DFT results

CdLa2Cl8 (space group C2/m, monoclinic) was studied in r2SCAN+rVV10, where its exfoliation energy per unit area equals 11.9 meV/Å^2, its exfoliation energy E_exf equals 53 meV atom⁻¹, its ionisation energy I of the free-standing layer equals 7.99 eV and its monolayer electron affinity χ equals 3.65 eV.
Y4P2Te (space group R-3m, rhombohedral) was studied in r2SCAN+rVV10, where its exfoliation energy per unit area equals 118.8 meV/Å^2, its exfoliation energy E_exf equals 237 meV atom⁻¹, its N(E_F) of the monolayer equals 0.55 per eV per atom, its monolayer work function equals 3.49 eV and its net magnetic moment of the monolayer equals 2.3 μB per formula unit.
Within r2SCAN+rVV10, NiCoMnTe3 (space group P21/m) is found to have an exfoliation energy per unit area of 23.5 meV/Å^2, an exfoliation energy E_exf of 79 meV atom⁻¹, a N(E_F) of the monolayer of 0.29 per eV per atom, a monolayer work function of 4.82 eV and a net magnetic moment of the monolayer of 0.99 μB per formula unit.
Within r2SCAN+rVV10, Nb4FeS8 (space group C2/m, monoclinic) is found to have an exfoliation energy per unit area of 27.1 meV/Å^2, an exfoliation energy E_exf of 40 meV atom⁻¹, a N(E_F) of the monolayer of 0.37 per eV per atom, a monolayer work function of 6.18 eV and a monolayer thickness t (top to bottom atomic plane) of 9.19 Å.